Calculated properties

Ca$_5$Si$_2$N$_6$ [C2/c], 600 K by r2SCAN meta-GGA => third-order force as a percentage of the second-order force for classical thermal displacements 19, percentage contribution of four-phonon processes to the scattering of heat-carrying phonons 26, percentage of lattice thermal conductivity from wave-like tunnelling 49
AgZn$_2$AlO$_4$ [I$\bar{4}$2m], 600 K by r2SCAN meta-GGA => third-order force as a percentage of the second-order force for classical thermal displacements 28, percentage contribution of four-phonon processes to the scattering of heat-carrying phonons 34, percentage of lattice thermal conductivity from wave-like tunnelling 19